DFT results

| compound | case | method | density of states within about 0.2 eV of the Fermi level [states/eV per atom] | spin polarisation near the Fermi level [%] | largest spin moment on one atom [μB] |
|---|---|---|---|---|---|
| Al5 Co2 Ni2 Pt1 | (101)-oriented slab, around 8 Å in thickness, indices relative to the ordered structure's axes | HSE06 | 0.236 | 6.99 | 1.804 |